Simulation summary

- Cu$_{2}$InAlO$_{4}$ [C2/m]: GGA-PBEsol (remark: without LO-TO splitting) highest optical phonon frequency at Γ 706 cm-1
- In$_{3}$Ga$_{5}$P$_{2}$As$_{6}$ [R3m], +1.6% biaxial strain in the (0001) plane, other dimensions held: r²SCAN (remark: without LO-TO splitting) highest optical phonon frequency at Γ 355 cm-1
- Mg$_{3}$Ir$_{2}$RhSi$_{3}$ [P-62m]: GGA-PBEsol (remark: without LO-TO splitting) highest optical phonon frequency at Γ 388 cm-1
- NiSiP$_{2}$ [P-4m2]: PET-OMat-S (machine-learned potential) (remark: without LO-TO splitting) highest optical phonon frequency at Γ 501 cm-1